DFT results

[GGA-PBE] ZrGeSiN4 (space group Pm, monoclinic) (remark: doubtful): hole mass (harmonic mean over directions) = 1.597 m_e
[PW91] pyrophanite (MnTiO3) (space group R-3), +2% uniaxial strain along [0001]: largest spin moment on one atom = 4.223 μB [observed: unstrained MnTiO3 (trigonal, R-3): ordered moment 4.55 μB (for Mn, 4.2 K)]
[HSE06@PBE] MgCdZn2O4 (space group Pm, monoclinic): theoretical smallest direct gap = 2.305 eV
[PET-OMAD-S+D3(BJ) (machine-learned potential)] SrLaGaO4 (space group I4mm): volume = 13.0 Å³ per atom
[r²SCAN] CoNiAl2 (space group P4/mmm), at 16 GPa (remark: without LO-TO splitting): highest zone-center phonon frequency = 444 cm⁻¹
[GW (G₀W₀@PBE)] Sr2H2ClBr (space group P4mm, tetragonal), [110]–[001] shear strain: +6.75%: theoretical band gap = 5.88 eV
[PET-OMat-S (machine-learned potential)] AuCuCo2As2 (space group P-4m2, tetragonal): formation energy = 0.15 eV per atom
[WC] L12 Ni3Au: net magnetic moment = 0.41 μB per atom [observed: Ni0.75Au0.25 (alloy, Fm-3m): saturation moment per atom 0.32 μB (quenched solid solution, from saturation magnetisation extrapolated to 0 K)]
[SCAN] Ti2Si3C5 (space group R3m, rhombohedral) (remark: doubtful): mean electron effective mass = 0.97 electron masses
[PET-MAD-S 1.6 (machine-learned potential)] Cd5Mg3S7Se (space group R3m, rhombohedral) (remark: without LO-TO splitting): highest zone-center phonon frequency = 395 cm⁻¹
[optB88-vdW] Pb4Sn2Sb2O13 (space group Imm2, orthorhombic): mean electron effective mass = 0.33 electron masses
[PET-MAD-S 1.6 (machine-learned potential)] CaMgS2 (space group P4/mmm, tetragonal): volume = 20.6 Å³ per atom
[GGA-PBEsol] CuPt7 (space group Fm-3m, cubic), +1% uniaxial deformation along [110]: density = 20.20 g/cm³, mean distance to the nearest neighbour = 2.741 Å, shortest distance from Pt to its first shell of neighbours = 2.741 Å, longest distance from Pt to its first shell of neighbours = 2.774 Å, mean transverse strain = -0.353 % [observed: unstrained CuPt7 (kitagohaite, Ca7Ge type, Fm-3m): density 19.958 g/cm³ (calculated from X-ray cell)]
[LDA] MnP-type nickel monosilicide (space group Pnma, orthorhombic), (010) biaxial strain, ε = -3% (remark: doubtful: the k-mesh, or the interpolation on it, may be too coarse): density of states within about 0.2 eV of the Fermi level = 0.226 states/eV per atom
[MACE-MPA-0 (machine-learned potential)] Mg3ZnO4 (space group Cmmm, orthorhombic), +1.5% uniaxial deformation along [100]: volume = 9.8 Å³ per atom
[GW (G₀W₀@PBE)] FeAs2 (space group Pnnm): theoretical band gap = 0.45 eV [observed: band gap 0.2 eV (marcasite/loellingite type, 300 to 550 K, thermal gap, from slope Eg/2kT, resistivity vs temperature)]